RPBE//rev-vdW-DF2 run on adsorbed RhH(PF3)4 on Rh(111) with preadsorbed NH at 5.7 per nm², supercell area of 1.57 nm² (remark: the same calculation in rev-vdW-DF2 missed its lab check on clean surfaces; an adsorbed state may be short-lived) finished: surface binding energy of the adsorbate, E_b (negative if bound) = 1.98 eV
ωB97M-V//ωB97X-D3(BJ) run on gas-phase dissociative ionization e⁻ + Y(NMe2)3 → Y(NMe2)2 + NMe2⁺ (rearranged) + 2 e⁻ (remark: not checked against measurements) finished: thermodynamic energy threshold E_thr at 0 K = 9.33 eV
r2SCAN+rVV10//rev-vdW-DF2 run on SiFI2 adsorbed on Si-terminated Mo5Si3(110) (remark: the same calculation in rev-vdW-DF2 missed its lab check) finished: E_f (vs. HF(g), SiH4(g), HI(g), H2(g)) = -4.05 eV
rev-vdW-DF2 run on Al(CH3)3 on Al/Rh-terminated RhAl(110) with 15.8 preadsorbed Rh atoms per nm², supercell area of 1.01 nm² (remark: a bond is so stretched that an adsorbate may be little more than its pieces; an adsorbed state may be short-lived; it may split as it lands) finished: shortest Al-Rh distance (adsorbate Al, surface Rh) = 2.44 Å, shortest C-Rh distance (adsorbate C, surface Rh) = 2.09 Å, length of the longest Al-C bond within the adsorbed species = 2.46 Å
transition-state theory with Eckart tunneling on PW6B95-D3(BJ)//ωB97X-D3(BJ) run on gas-phase protolysis Sc(Me-amd)Cp2 + HCOOH → Sc(Me-amd)(HCOO)Cp + CpH, Me-amd: N,N'-dimethylacetamidinate (remark: the same calculation in ωB97M-V missed its lab check on rates) finished: log10 k at 100 °C (high-pressure limit, k in cm³ molecule⁻¹ s⁻¹) = -19.1, log10 k at 200 °C (high-pressure limit, k in cm³ molecule⁻¹ s⁻¹) = -18.3, log10 k at 300 °C (high-pressure limit, k in cm³ molecule⁻¹ s⁻¹) = -17.7, log10 k at 400 °C (high-pressure limit, k in cm³ molecule⁻¹ s⁻¹) = -17.3
r2SCAN+rVV10//rev-vdW-DF2 run on reaction Ni(iPr-amd)2(g) + 3 Al(C2H5)3(g) → NiAl(s) + 2 Al(iPr-amd)(C2H5)2(g) + 5 C2H4(g) + 5/2 H2(g), iPr-amd: N,N'-diisopropylacetamidinate (remark: this method missed its lab check, putting depositions too far uphill) finished: reaction energy (electronic) = -0.94 eV, Gibbs free energy change at 200 °C for gaseous reactants and products each at 1 bar = -4.91 eV, Gibbs free energy change at 300 °C for gaseous reactants and products each at 1 bar = -5.59 eV, Gibbs free energy change at 400 °C for gaseous reactants and products each at 1 bar = -6.27 eV
DD-RSH-CAM run on rhombohedral LN (space group R3c, no. 161), Pd substitutional on Li (Pd_Li) (remark: this charge state isn't settled) finished: d_min(Pd–O), q = +1 = 2.19 Å, Pd off-site displacement, q = +1 = 0.11 Å, d_min(Pd–O), q = 0 = 2.19 Å, Pd off-site displacement, q = 0 = 0.07 Å, d_min(Pd–O), q = -1 = 2.19 Å, Pd off-site displacement, q = -1 = 1.01 Å
HSE06 on r2SCAN geometries run on indium(III) phosphide (space group F-43m, no. 216), Cu_i at the 90° In-core Shockley partial, Burgers vector 1/6⟨112⟩, line along ⟨110⟩, glide plane (111), core structure: glide set, with the double-period reconstruction, one defect per 16.7 Å of line (remark: the same calculation in r2SCAN missed its lab check in Si; includes the potential of a charged line, which depends on the cell) finished: E_b to the dislocation (q = +1, E_b > 0 attractive) = 0.80 eV
rev-vdW-DF2//r2SCAN+rVV10 run on InF3(01-12) surface, reaction In* + F* + H2O(g) → In(OH)* + HF(g) at a top In atom (originally bonded to 6 F), 1.17 nm² supercell (remark: not checked against measurements) finished: reaction energy for uptake of the ligand = 0.06 eV
hybrid DFT (HSE06) run on a regular Si-O bond near the interface of Si4O5N2 on Si(001), 1.4 Å into the amorphous Si4O5N2 from interface 1, total charge 0, reaction: among the atoms of Si-O + H2O, a step that breaks O-H and forms Si-O and O-H (remark: one path at one site in one model; a more direct path may be much lower; an end point may not be fully relaxed; not checked against measurements) finished: energy of the transition state with respect to the neutral site plus free H2O = 1.76 eV
r2SCAN+rVV10//rev-vdW-DF2 run on CHCNH2* dissociating to CHCNH* + H* on Al/Cu-terminated θ-CuAl2(101) (remark: the same calculation in rev-vdW-DF2 missed its lab check; the surface itself rearranges) finished: energy barrier for the surface reaction from the adsorbed initial state = 1.39 eV, apparent activation energy relative to the gas-phase reactant = -1.36 eV
r2SCAN+rVV10 run on initially bare Ir(100), after adsorbing 3.4 S per nm², 1.18 nm² cell finished: mean net atomic charge (Bader) before modification, surface Ir that gains 1 added S neighbors = -0.06 e, ⟨q_Bader⟩ after modification, surface Ir coordinated by 1 added S = 0.04 e, mean Ir–Ir back-bond length before modification, for back bonds that stay intact, surface Ir bonded to 1 of the added S = 2.673 Å, ⟨d(Ir–Ir)⟩ of the intact back bonds after modification for surface Ir bonded to 1 of the added S atoms = 2.689 Å
hybrid DFT (HSE06) run on 4H-silicon carbide (space group P6_3mc, no. 186), Nb substitutional on Si (Nb_Si), lowest formation energy configuration for each q (remark: not checked against measurements) finished: change in defect formation energy at -1.5% volumetric strain under hydrostatic deformation, charge state -1, Fermi level at the VBM = 210 meV, change in defect formation energy at +1.5% volumetric strain under hydrostatic deformation, charge state -1, Fermi level at the VBM = -206 meV, E_form(ε_biax = -2%) − E_form(ε_biax = 0), (001) plane, q = -1, E_F = E_V = 598 meV, E_form(ε_biax = +2%) − E_form(ε_biax = 0), (001) plane, q = -1, E_F = E_V = -758 meV, E_form(ε = -1%) − E_form(ε = 0), uniaxial σ ∥ [100], q = -1, E_F = E_V, lowest-energy orientation = 62 meV, E_form(ε = +1%) − E_form(ε = 0), uniaxial σ ∥ [100], q = -1, E_F = E_V, lowest-energy orientation = -173 meV
DFT (PBEsol) run on hydroxylated monoclinic HfO2(-111), with 2.3 terminal OH and 2.3 bridging OH per nm², band of the Hf-O stretch of O bonded to three Hf and Si (mixed with the skeletal bend at Si bonded to two Cl, two O and Si; one mode per cell) at the reacting site after the step O-H* + Si2Cl6 → O-Si(SiCl3)Cl2* + HCl (SiCl3 = trichlorosilyl), 1.3 nm² cell (remark: the product may have lower forms) finished: ⟨d⟩ of the stretching bonds = 2.330 Å
hybrid DFT (HSE06) run on wurtzite GaN (space group P63mc), In on Ga's site next to a vacancy of Ga, charge -1, spin 1, about Cs symmetry, nucleus: N with 2 Ga at 1.85 Å and 1 In at 2.04 Å, 3.3 Å from the atom with the most spin finished: ¹⁴N A-tensor eigenvalue of smallest magnitude = 5.21 MHz, ¹⁴N HFC principal value A_ii (second largest in magnitude) = 5.69 MHz, ¹⁴N HFC tensor principal value of greatest magnitude = 12.8 MHz, core-polarization contribution to the ¹⁴N isotropic hyperfine coupling constant = -2.61 MHz
r2SCAN on r2SCAN+rVV10 geometries run on uncovered (110) face of molybdenum, intact adsorbed AlHMe2, θ = 0.89 nm⁻² (remark: partly dissociated, with a bond stretched by over 18%; at best metastable, as a reacted form is lower) finished: adsorbate-modified work function = 4.37 eV
LAK on r2SCAN geometries run on a-InZnO (In:Zn = 2:1), O atom (bonded to 3 In; 2.66 Å from the defect) at an O vacancy (charge +2; the missing O was bonded to 4 In and 1 Zn; nearest metals Zn at 2.3 Å, In at 2.4 Å, In at 2.4 Å, In at 2.5 Å and In at 2.8 Å) (remark: such values missed their lab check; a learned potential made the glass; includes a lasting rearrangement of the glass) finished: ¹⁷O QCC (C_Q) = 5.56 MHz
r2SCAN+rVV10 run on initially bare ZrN(100), after adsorbing 9.5 O per nm², 0.84 nm² cell (remark: a rebuilt layer, which a real surface needn't reach; from a provisional projection; the slab may be too thin) finished: bond-averaged O-Zr ICOHP for added O atoms with Zr coordination number 3 = -4.34 eV, average O–Zr ICOBI of added O atoms coordinated to 3 Zr = 0.59
RPBE//r2SCAN+rVV10 run on Si(100)-(2×1), with one Cl on each dimer atom, etch step Cl(g) → Cl (on the site's own Si and its neighbour Si), with the surface's Si-Si (the named bond) parted (the first reaction of Cl• near the Si-Si dimer bond of (*Si)2(*SiCl)SiCl; doped with As; As in place of a subsurface Si, two bonds from the site), 1.18 nm² cell (remark: not checked against measurements; a state is metallic, and so sensitive to the k-mesh; for very heavy doping, and the dopant's effect is uncertain by about 0.1 eV; without the halogen atom's spin-orbit coupling) finished: ΔE_rxn from isolated reactants to product = -1.72 eV
RPBE on r2SCAN geometries run on AlMo3 (space group Pm-3n, no. 223), Zn substitutional on Mo (Zn_Mo), Δμ_i ≤ 0 and vacancy E_f ≥ 0 as the only bounds on the rich limits, no limits from other compounds (remark: not checked against measurements) finished: dissolution energy of Zn from bulk Zn (Mo-rich) = 1.58 eV, dissolution energy of Zn from bulk Zn (Al-rich) = 1.27 eV
r2SCAN+rVV10 run on hydroxylated β-Ga2O3(010), with 5.8 terminal OH and 5.8 bridging OH per nm², reaction OH* + NH3 → NH2* + H2O (surface group's replacement), 1.37 nm² cell finished: Bader atomic charge Q(Ga) of the reacting atom in the transition-state structure = 1.98 e, Bader atomic charge Q(O) of the reacting atom in the transition-state structure = -1.26 e, Bader atomic charge Q(N) of the reacting atom in the transition-state structure = -1.27 e, Bader atomic charge Q(H) of the reacting atom in the transition-state structure = 0.60 e
RPBE + harmonic transition-state theory on rescaled r2SCAN geometries and vibrations run on TiSi (space group Pnma), I migration by the interstitial mechanism, at rest I takes a site of Si and pushes that atom out, in the fastest direction, along [100], under 1 bar of I2, as if the solution stayed dilute and no compound formed (remark: not checked against measurements; the lowest interstitial has a host atom off its site, which may take a high barrier to reach; in the undisturbed crystal it would dissolve less, bind to vacancies much more strongly and perhaps move faster; the small cell strains the interstitial, raising its energy; the small cell strains the saddle, raising its energy; one saddle of the network is mostly a move of host atoms, with an assumed prefactor) finished: log10 permeability in atoms/(m·s) at 100 °C = -116.6, log10 permeability in atoms/(m·s) at 400 °C = -56.8, log10 permeability in atoms/(m·s) at 800 °C = -29.1
optB88-vdW on rev-vdW-DF2 geometries run on clean Cu(100) single-crystal surface, ordered monolayer of the phosphonic acid C6H2F5O3P (R-PO(OH)2 → RPO3H* + ½ H2, R = pentafluorophenyl), 3.16 × 10¹⁴ molecules/cm², 2 per cell (remark: not checked against measurements; noisy by about 0.05 eV) finished: bare-substrate work function = 4.82 eV
RPBE//r2SCAN+rVV10 run on clean AlN(10-10), reaction Al(CH3)3(g) → Al(CH3)2* + CH3* (dissociative adsorption; Al(CH3)2 goes to the N atom and CH3 to the Al atom) at two top atoms that face each other across a trough (bare Al and bare N), 1.23 nm² cell (remark: not checked against measurements) finished: binding energy before reaction (negative if bound) = -1.69 eV, energy of reaction, from isolated reactants to product = -2.01 eV